Computed values

Within DFT (PBEsol), Ca6MoWO12 in R-3 is found to have a formation energy from the elements of -2.88 eV per atom.

orthorhombic BaMnN3 in Cmcm, no. 63 was studied in MACE-MPA-0 (machine-learned potential), where its volume equals 15.4 Å^3/atom.

Within DFT (r2SCAN), Cu substituting for Rh in Nb2Mn3Rh in P63/mmc (1 in 6) is found to have a substitution energy of 0.88 eV.

Sc_Zr in K2NiF4-type Ba2ZrO4 (1-in-5 replacement) was studied in HISS, where its calculated largest energy gap near the Fermi level equals 4.591 eV, its calculated ε(lowest unoccupied) − ε(highest occupied) equals 0.953 eV, its total magnetization of the cell equals 1 μ_B and its largest atomic spin magnetic moment equals 0.435 μ_B.

A (001) slab of tetragonal LaAu4 in I4/mmm, no. 139 (7.2 Å thick) was studied in hybrid DFT (HSE06), where its calculated energy gap equals 0.00 eV.

Within hybrid DFT (HSE06), V_Br^{×} (site 1 of 2) in tetragonal Rb2WClBr5 in I4mm, no. 107 (36-atom supercell) (remark: doubtful: a missing or small moment may come from starting with too little spin, or none) is found to have a DOS near EF (about ±0.4 eV) of 0.509 states/eV per atom.

V_Zr^{×} (site 1 of 3) in tetragonal Zr5Ag in P4/mmm, no. 123 (24-atom supercell) was studied in HISS, where its DOS near EF (about ±0.4 eV) equals 0.835 states/eV per atom.

Within DFT (r2SCAN), a (0001) film of Sc3Zr (about 8 Å thick, with Y for the outermost Sc) is found to have a calculated energy gap of 0.00 eV.